Computed values

Task: estimate the DD-r²SCANH with spin-orbit coupling result for TlLaSe2 [#194].
Answer: excess of the least direct gap over the band gap by DD-r2SCANH 0.61 eV